Simulation summary

| compound | case | method | total carbon spin population [electrons] | total fluorine spin population [electrons] | total silicon spin population [electrons] |
|---|---|---|---|---|---|
| 4H-SiC | complex of a vacant Si site and a F dopant on a C site, 4H polytype, charge 0, spin 1/2, on the hexagonal site of C and the quasi-cubic site of Si, about C1 symmetry | HSE06 | 0.96 | 0.00 | 0.03 |